First-principles data

compound & symmetry & system & functional & remark & result & expt. \\
\hline
zinc-blende indium phosphide & - & O dopant on a P site paired with a H interstitial defect, charge +1, spin 1/2, about C3v symmetry, nucleus: P with 4 In at 2.54 to 2.56 Å, 3.98 Å from the atom with the most spin, mean of 3 alike & HSE06 & this charge is never the stable one; the isotropic part lacks core polarization & A$_{iso}$(³¹P) 62.8 MHz; b(³¹P) (A∥ = a + 2b) 17.7 MHz & - \\
Ga solute at the Σ3 (112)[1-10] STGB in fcc Cu & - & 1 solute atom per 0.63 nm² & GGA-PBEsol & the same calculation in r2SCAN missed its lab check & minimum segregation energy over all sites, relative to a substitutional site in bulk Cu (negative if bound) -0.08 eV & - \\
CH2NCHCH adsorbed on Al-terminated Ni2Al3(10-11) & - & - & RPBE//rev-vdW-DF2 & the same calculation in rev-vdW-DF2 missed its lab check & formation energy relative to CH$_4$(g), NH$_3$(g) and H$_2$(g) 3.64 eV & - \\
clean Si(001)-2×1 & - & band of the rock of CH3 bonded to Ge (mixed with the scissor of GeH2 bonded to C and Si; the lower in wavenumber of 2 such; one mode per cell) at the reacting site after the step GeH3CH3(g) → GeH2CH3* + H* (at the two atoms of one dimer (bare Si and bare Si)), 2.4 nm² cell & GGA-PBEsol & not checked against measurements; the product may have lower forms; rough, from few k-points & integrated IR absorption intensity per cell, summed over both in-plane polarisations 140 km/mol & - \\
tungsten(301) surface & Im-3m, #229 & unreconstructed (100) vicinal & r²SCAN+rVV10 on rescaled PBEsol geometries & not checked against measurements & surface energy γ 4.43 J m-2 & W (Im-3m): mean surface energy 3 J/m² \\
monoclinic gallium oxide & - & Se dopant on an O site, three-coordinated O site next to two octahedral Ga, defect charge +2, Se relaxed away from the ideal site, carrier scattering omitted, defect concentration 1×10²⁰ cm⁻³ & PBEsol (partly with r²SCAN force constants) + T-matrix and Boltzmann transport & the same calculation in r2SCAN missed its lab check on dopants that give free carriers & avg. phonon-defect scattering rate (ΔM only, f = 1.5 THz) 0.45 ns⁻¹; avg. phonon-defect scattering rate (ΔM only, f = 2 THz) 2.1 ns⁻¹; avg. phonon-defect scattering rate (ΔM only, f = 3 THz) 31 ns⁻¹; avg. phonon-defect scattering rate (ΔM only, f = 4 THz) 26 ns⁻¹; avg. phonon-defect scattering rate (ΔM only, f = 6 THz) 26 ns⁻¹ & - \\
amorphous LaAlO3 & - & one N2 molecule, at one cell's lowest site, centred 2.17 Å from the nearest atom of the undisturbed glass, closest contact N to O 2.69 Å & rev-vdW-DF2 on r²SCAN+rVV10 geometries & not checked against measurements; a learned potential made the glass; bonds of the glass change; counted from a lower form of the glass & incorporation energy relative to the isolated gas species (negative if bound) 0.49 eV & - \\
otherwise unpassivated AlN(10-10) surface & - & reaction SiH4(g) + NH2* → NH(SiH3)* + H2(g) (exchange with a surface group; the two bonds swap partners) at a surface Al atom, H on an adjacent N, 1.23 nm² surface cell & r²SCAN+rVV10 & not checked against measurements; other bonds change too & net reaction energy including product desorption, from separated reactants to separated products -0.90 eV; pre-desorption reaction energy, from separated reactants to adsorbed products -1.16 eV; desorption energy E$_{des}$ (gaseous product) 0.26 eV & - \\
the aqueous cleavage of the Si-C bond of Si(OH)3-C2H5 (a cluster model of a low-k film, as made or after a plasma) by HF2⁻ & - & 3 further explicit waters, etchant at 1 mol/L, associative path & LC-ωPBE-D3(BJ)/SMD//B3LYP-D4 & this method missed its lab check; the change with temperature is unreliable & log10(k$_{Eyring}$/s⁻¹) per bond at 80 °C with 1 mol/L etchant -13.1 & - \\
amorphous In-Ga-Zn-O (In:Ga:Zn = 5:1:3) & - & In atom (neighbours O at 2.07, 2.12, 2.15 and 2.23 Å; nearest metal Ga at 2.98 Å; 2.04 Å from the defect) with the most spin in its sphere at an O vacancy with one H 2.3 Å away (charge 0; as H on metal; the missing O was bonded to 3 In and 1 Zn; the metals nearest to the vacant site are In at 1.9 Å, In at 2.0 Å, In at 2.7 Å, Zn at 2.7 Å and In at 3.4 Å) & r²SCAN & a learned potential made the glass; the structure isn't a minimum in HSE06; this form is never the stable one in HSE06 & site-projected s spin magnetisation (PAW sphere) 0.051 electrons; spin-up minus spin-down p occupancy of the atom's PAW sphere 0.057 electrons; on-site d spin population (PAW sphere) 0.009 electrons & - \\
Ti at the coincidence interface of Rh(111) with bcc Ta(110) & - & 1 solute per 0.75 nm², 6:5 surface unit cell match, twist angle 19.5°, Ta strain -0.4% and -2.4% & RPBE & the same calculation in r2SCAN missed its lab check; an idealized interface, with no sites tried inside the Ta; the conductor would break within itself first & Rice-Wang change in work of separation per solute atom, solute on the Rh fracture surface (negative if embrittling) -0.42 eV & - \\
F-43m BP with [Sn_B] = 2.7×10²¹ cm⁻³ (6.25% of B sites) & - & neutral dopants arranged periodically, fixed undoped r2SCAN cell, without spin-orbit interaction & LAK on r²SCAN geometries & not checked against measurements & E$_V$(doped) − E$_V$(undoped) with the host cores aligned 0.099 eV; fraction of spectral weight preserved at the valence band edge 88 %; percentage contribution of tin to the valence band maximum (VBM) 7.4 %; doping-induced conduction band edge shift (aligned at the host cores) -0.235 eV; retained spectral weight at the conduction band minimum (CBM) 86 %; CBM weight on Sn 10 % & - \\
baddeleyite-type hafnium oxide & - & F dopant on an O site paired with a Nb dopant on a Hf site, charge -1, spin 1/2, on the O site with 3 Hf at a mean 2.08 Å, about C1 symmetry, nucleus: Hf with 7 O at 2.05 to 2.26 Å, 5.69 Å from the atom with the most spin & DD-PBE0 on HSE06 geometries & this charge is never the stable one & spin density integrated over the atom's Voronoi cell -0.005 electrons & - \\
amorphous In-Ga-Zn-O (In:Ga:Zn = 1:3:2) & - & O atom (bonded to 2 In and 2 Ga; 3.28 Å from the defect) at an O vacancy (charge 0; the missing O was bonded to 1 In and 2 Ga; nearest metals Ga at 1.6 Å, Ga at 1.8 Å, In at 2.5 Å, Ga at 3.0 Å and Zn at 3.2 Å) & LAK on r²SCAN geometries & such values missed their lab check; a learned potential made the glass & ¹⁷O quadrupolar coupling constant C_Q 3.15 MHz & - \\
Ti$_2$CN & I4$_1$/amd, #141 & F interstitial defect, most stable site, F takes a site of N and pushes that atom out, F next to 6 Ti and 2 C and 1 N, one N atom moved from its own site to a site of C, host C displaced off the lattice sites & r²SCAN & - & F Bader charge -0.86 e; Bader atomic volume of fluorine 9.5 Å³ & - \\
surface reaction SiH$_2$Cl$_2$(ad) → SiHCl$_2$(ad) + H(ad) on the Si termination of C54-TiSi$_2$(111) in the presence of 15.4 preadsorbed F atoms per nm² & - & slab cell with a surface area of 1.36 nm² & harmonic transition-state theory on optB88-vdW//rev-vdW-DF2 & the same calculation in rev-vdW-DF2 missed its lab check on clean surfaces' barriers; the surface itself rearranges; the layer rearranges into a lower form than its reference; the layer has a lower arrangement that the search missed; counts from the reactant's rearranged layer; may include a further rebuilding of the surface; may be too fast, as any rise to the separated fragments isn't counted & log10 of the forward rate coefficient in s⁻¹ at 200 °C -3.5; log10 of the forward rate coefficient in s⁻¹ at 300 °C -0.8; log10 of the forward rate coefficient in s⁻¹ at 400 °C 1.1 & - \\
hydroxylated (-111) surface of monoclinic ZrO$_2$ with 4.5 bridging OH groups per nm² & - & band of the bend of OH bonded to two Zr (the higher in wavenumber of 2 such; one mode per cell) at the reacting site before the step O-HfCl3* + H2O → O-HfCl2(OH)* + HCl (earlier: HfCl4 binds at O-H and loses Cl as HCl), 1.3 nm² per periodic cell & rev-vdW-DF2 & not checked against measurements & absolute IR intensity A per cell (E-field perpendicular to the surface) 0.2 km/mol & - \\
intermediate of the gas-phase ligand exchange NbH3Cp2 + AlH3 → NbH4Cp + AlH2Cp & - & singlet state, old and new bonds both present & r²SCAN-D4//ωB97X-D3(BJ) & not checked against measurements & enthalpy at 298 K with respect to the infinitely separated reactants -7.3 kJ mol⁻¹ & - \\
amorphous In-Ga-Zn-O (In:Ga:Zn = 1:2:1) & - & Zn atom (bonded to 4 O; 2.09 Å from the defect) at an O vacancy (charge +2; the missing O was bonded to 1 In, 1 Ga and 1 Zn; nearest metals Ga at 1.9 Å, Zn at 2.1 Å, In at 3.0 Å, In at 3.1 Å and In at 3.4 Å) & LAK on r²SCAN geometries & such values missed their lab check; a learned potential made the glass; the structure isn't a minimum in HSE06; includes a lasting rearrangement of the glass & ⁶⁷Zn quadrupole coupling constant (C_Q) 34.5 MHz & - \\
reaction Ru(CH2CHCHCH2)(PhEt)* → Ru(PhEt)* + CH2CHCHCH2* on Ru(0001) precovered with 7.5 H per nm² & - & 1.59 nm² cell, PhEt: ethylbenzene & optB88-vdW//rev-vdW-DF2 & the same calculation in rev-vdW-DF2 missed its lab check on clean surfaces' barriers; a bond is so stretched that an adsorbate may be little more than its pieces; the barrier may be far too high, as the path may not begin at the reactant's lowest pose; DFT didn't follow the whole path & E$_a$ from the adsorbed reactant 1.13 eV & - \\
polar orthorhombic (Pca21) HfO2 with Gd on 12.5% of the cation sites and compensating vacancies on 3.12% of the O sites & - & (001) film at -2% biaxial strain, one quasi-random Hf28Gd4O62 cell, uniform polarization reversal with the polar and spacer layers swapping roles & r²SCAN & not checked against measurements; includes an atom's hop to another site & polarization switching barrier 58.7 meV per formula unit; energy offset of the reversed-polarization state from the starting state, without dopant migration 47.6 meV per formula unit; P$_s$ along c (ΔP/2) 45.7 μC cm⁻² & - \\
gallium nitride & P6$_3$mc, #186 & ordered alloy with Al substituting for 1 of 8 Ga atoms, hexagonal wurtzite, P3m1-symmetric Ga$_7$AlN$_8$ cell with no net charge, stretched along [0001], free of lateral and shear stress & GGA-PBEsol & - & true stress σ at a tensile strain of 14% 34.5 GPa; true stress σ at a tensile strain of 14.6% 34.4 GPa; true stress σ at a tensile strain of 15% 34.0 GPa; true stress σ at a tensile strain of 15.6% 33.6 GPa; true stress σ at a tensile strain of 16.2% 32.6 GPa; true stress σ at a tensile strain of 17.5% 26.7 GPa & - \\
rhenium & P6$_3$/mmc, #194 & freestanding NW (wire axis ∥ [0001], D = 1.25 nm), 37 atoms in one repeat length & PBEsol + non-self-consistent spin-orbit coupling on rescaled r²SCAN geometries & - & N(E$_F$) 0.842 states/(eV atom) & - \\
asymmetric-dimer Si$_{0.5}$Ge$_{0.5}$(100)-p(2×2) dosed from the pristine state to 19.6 adsorbed O per nm² & - & 1.23 nm² slab cell & HSE06//r²SCAN+rVV10 & a rebuilt layer, which a real surface needn't reach; one random arrangement of the alloy; r2SCAN+rVV10 missed its lab check on level shifts & highest occupied state of the slab's upper half relative to the vacuum level -5.18 eV; lowest unoccupied eigenvalue of the upper half of the slab, aligned to the vacuum level -4.35 eV & - \\
B1 magnesium oxide & - & Al dopant on a Mg site paired with a Sc dopant on a Mg site, charge +1, spin 1/2, about C2v symmetry, nucleus: Sc with 6 O at 2.13 to 2.20 Å, part of the defect and with the most spin & r²SCAN on HSE06 geometries & transition-metal guests' couplings missed their lab check; the orbital term is left out, and may be large & scandium-45 isotropic hyperfine constant 6.80 MHz; anisotropic hyperfine constant b of ⁴⁵Sc (A∥ = a + 2b) -29.4 MHz & - \\
amorphous Al$_2$O$_3$ with no adsorbates or capping groups & - & etch step *AlBr2 + HBr(g) → *AlBr2-Br + H (on 1 Br) (HBr splitting its H-Br bond; once the site has reacted with 2 HBr), before the step the site Al has bonds of 1.70, 1.78 and 1.83 (to O) and 2.29 Å (to Br), 1.11 nm² slab cell & r²SCAN+rVV10 & one patch of a glass that a learned potential made; the path only exchanges a proton, and ends with the molecule whole; the reference surface relaxed to a lower form; the site starts with other ligands than the equation's; charges from the smooth valence density & total Bader charge of the gas-derived atoms at the transition state -0.20 e & - \\
(0001) GaN capped with Al$_2$O$_3$ & - & Al atom (bonded to 4 O at 1.76 to 1.80 Å; 2.5 Å from the defect's centre; 1.6 Å into the amorphous Al2O3 from the interface at the N face (000-1) of GaN) at an N vacancy (charge +1; 0.9 Å into the GaN from the interface at the N face (000-1) of GaN) in a stack & HSE06 & one small model of the interface; the glass has partly ordered & Al IAO charge (ground state) 1.34 e & - \\
non-crystalline In-Zn oxide of metal composition In:Zn = 5:1 & - & O atom (bonded to 4 In at 2.08 to 2.20 Å), quenched structure 3, no defects & r²SCAN & such values missed their lab check; a learned potential made the glass & ¹⁷O quadrupolar coupling constant C_Q 2.05 MHz; quadrupolar asymmetry parameter η$_Q$ 0.75 & - \\
PtCl2(CO)2 adsorbed on Si-terminated PtSi(011) (axes b < a < c) precovered with 3.8 CH3 per nm² & - & slab cell with a surface area of 1.58 nm² & rev-vdW-DF2 & this method missed its lab check on clean surfaces; the layer rearranges into a higher form than its reference, and a lower one may exist; an adsorbed state may be short-lived; it may split as it lands; a pose with a barely broken bond is lower & shift in adsorption energy vs. the clean surface (positive if weaker) 1.15 eV & - \\
gaseous 4-NCC6H4NH2 & - & name: 4-aminobenzonitrile & binary-encounter-Bethe (BEB) theory on G0W0 levels//ωB97X-D3(BJ) & not checked against measurements & peak position of the electron-impact ionization cross section 76 eV & - \\
Zn$_4$SeS$_3$ & P-43m, #215 & As interstitial defect, atomically ordered alloy & HSE06 & a lower state may be missing; the host's gap may be too narrow; this method missed its lab check & ε(+1/0) − E$_v$ 1.42 eV; E$_c$ − ε(+1/0) 1.61 eV; ε(0/-1) − E$_v$ 2.12 eV; E$_c$ − ε(0/-1) 0.91 eV & - \\
protolytic elimination of HF from RhF$_6$ + PH$_3$ to form Rh(PH$_2$)F$_5$ in the gas phase & - & - & ωB97X-D3(BJ) & - & interatomic distance R(H-F) of the newly created bond in the second product 0.93 Å; BO_Mayer(H–F) of the new bond in product 2 0.97 & - \\